Simulation summary

Compound & System & Method & Remark & Result \\
\hline
non-crystalline TiO₂-Ta₂O₅-Bi₂O₃-Ga₂O₃ (molar ratio 87:7.3:2.8:2.8) & - & r2SCAN with HSE06's shift & a learned potential made the glass & calculated Tauc gap 4.035 eV; refractive index at 633 nm 2.363 \\
amorphous Hf52Si26La22 oxide & - & r2SCAN+rVV10 & a learned potential made the glass; this method failed its lab check; its conductivities tend to be low & Allen-Feldman thermal conductivity at 300 K 0.677 W/(m K); thermal diffusivity at 300 K 0.299 mm²/s \\
non-crystalline Si₀.₉₃Al₀.₀₇O₀.₁₂N₁.₂₃ & - & r2SCAN+rVV10 & a learned potential made the glass & harmonic heat capacity (100 K) 0.160 J/(g K); harmonic heat capacity (150 K) 0.312 J/(g K); harmonic heat capacity (200 K) 0.455 J/(g K); harmonic heat capacity (250 K) 0.581 J/(g K); harmonic heat capacity (300 K) 0.689 J/(g K); harmonic heat capacity (400 K) 0.850 J/(g K) \\
amorphous SrTiO3 & N on O's site & HSE06 & this method missed its lab check; a learned potential made the glass & standard deviation over sites of the vertical level above valence band (charge 0 to -1) 0.29 eV; standard deviation over sites of the vertical level above valence band (charge -1 to 0) 0.43 eV \\
non-crystalline Te₃₈Se₃₅Ge₂₁Sn₆ & - & r2SCAN+rVV10 & a learned potential made the glass & harmonic heat capacity (100 K) 0.189 J/(g K); harmonic heat capacity (150 K) 0.218 J/(g K); harmonic heat capacity (200 K) 0.232 J/(g K); harmonic heat capacity (250 K) 0.239 J/(g K); harmonic heat capacity (300 K) 0.243 J/(g K); harmonic heat capacity (400 K) 0.247 J/(g K) \\
non-crystalline Ge₃₄As₃₀Te₂₂Se₁₄ & - & r2SCAN with HSE06's shift & a learned potential made the glass & refractive index at 1550 nm 4.133 \\
non-crystalline ZrO₂-SrO (molar ratio 61:39) & - & r2SCAN+rVV10 & a learned potential made the glass & harmonic heat capacity (100 K) 0.202 J/(g K); harmonic heat capacity (150 K) 0.296 J/(g K); harmonic heat capacity (200 K) 0.365 J/(g K); harmonic heat capacity (250 K) 0.414 J/(g K); harmonic heat capacity (300 K) 0.448 J/(g K); harmonic heat capacity (400 K) 0.491 J/(g K) \\
non-crystalline HfO₂-ZrO₂-Al₂O₃ (molar ratio 55:39.2:5.8) & - & r²SCAN & a learned potential made the glass & static dielectric constant 21.453 \\